First-principles data

- Cu$_3$Ni$_3$S$_8$ [R$\bar{3}$m, no. 166]: HSE06 hybrid DFT calculated E$_g$ 0.00 eV
- CoGaAsO [P4/nmm, no. 129]: HSE06 hybrid DFT calculated E$_g$ 0.00 eV
- CdInAsS [R3m, no. 160]: GW (G₀W₀@r2SCAN) calculated E$_g$ 1.02 eV
- C$_2$H$_8$Co$_3$O$_{10}$S$_2$ [P2$_1$/c, no. 14]: HSE06 hybrid DFT calculated E$_g$ 4.45 eV
- DyOI [P4/nmm, no. 129]: HSE06 hybrid DFT (remark: 4f levels left out) calculated E$_g$ 4.45 eV
- SrSnSi [C2/m, no. 12]: r2SCAN meta-GGA calculated E$_g$ 0.00 eV
- K₂PtCl₃F [Amm2]: HSE06 hybrid DFT calculated E$_g$ 3.23 eV
- BaSrCaMoO$_6$ [F$\bar{4}$3m, no. 216]: HSE06 hybrid DFT calculated E$_g$ 3.44 eV
- Ag$_3$NbCl$_2$F$_6$ [C2/m, no. 12]: r2SCAN meta-GGA calculated E$_g$ 2.43 eV
- Cs$_3$CdPu$_2$S$_6$ [C2/m, no. 12]: HSE06 hybrid DFT calculated E$_g$ 0.22 eV
- Sr$_3$LaZnRuO$_8$ [Amm2, no. 38]: r2SCAN meta-GGA calculated E$_g$ 1.41 eV
- Cs$_2$NaTi$_3$F$_{12}$ [R$\bar{3}$m, no. 166]: HSE06 hybrid DFT calculated E$_g$ 3.19 eV
- Ba$_3$ZnGe$_2$O$_8$ [P$\bar{3}$m1, no. 164]: r2SCAN meta-GGA calculated E$_g$ 4.08 eV
- CsRbSe$_3$ [Cmc2$_1$, no. 36]: r2SCAN+rVV10 calculated E$_g$ 1.06 eV
- Na$_2$MgTe$_2$ [Ibam, no. 72]: r2SCAN+rVV10 calculated E$_g$ 2.77 eV
- WRu$_2$Be [Fm$\bar{3}$m, no. 225]: r2SCAN meta-GGA calculated E$_g$ 0.00 eV
- LiCr(CO$_3$)(SO$_4$) [P2$_1$, no. 4]: HSE06 hybrid DFT calculated E$_g$ 4.83 eV
- Pb$_2$Te$_3$ [C2/c, no. 15]: GW (G₀W₀@r2SCAN) calculated E$_g$ 0.89 eV
- La$_2$Rh$_3$AuSb$_4$ [P$\bar{4}$m2, no. 115]: r2SCAN meta-GGA calculated E$_g$ 0.00 eV
- YAu$_4$In [Cmmm, no. 65]: HSE06 hybrid DFT calculated E$_g$ 0.00 eV
- Sr$_2$MgCl$_6$ [P2$_1$/c, no. 14]: HSE06 hybrid DFT calculated E$_g$ 6.97 eV
- K7(O2)6Cl [R-3]: HSE06 hybrid DFT calculated E$_g$ 2.33 eV
- cesium holmium thulium selenide (Cs₃Ho₂TmSe₆) [C2/m]: HSE06 hybrid DFT (remark: 4f levels left out) calculated E$_g$ 2.57 eV
- PdSb$_2$O$_6$ [P321, no. 150]: r2SCAN meta-GGA calculated E$_g$ 0.00 eV
- Cs2GdScS4 [P-3m1]: HSE06 hybrid DFT calculated E$_g$ 2.87 eV
- CdGaBrCl$_4$ [C2/m, no. 12]: HSE06 hybrid DFT calculated E$_g$ 4.26 eV
- YTeI [Pmmn]: HSE06 hybrid DFT calculated E$_g$ 2.04 eV
- Ag$_2$HgGeTe$_2$S$_2$ [C2, no. 5]: GW (G₀W₀@r2SCAN) calculated E$_g$ 0.84 eV
- WMo$_{15}$ [Cmmm, no. 65]: r2SCAN meta-GGA calculated E$_g$ 0.00 eV
- GeTeSe [C2/m, no. 12]: HSE06 hybrid DFT calculated E$_g$ 0.00 eV
- Ce2Ni3OsSi4 [P-4m2]: HSE06 hybrid DFT calculated E$_g$ 0.00 eV
- Y$_2$GeSb [Cmcm, no. 63]: r2SCAN+rVV10 calculated E$_g$ 0.00 eV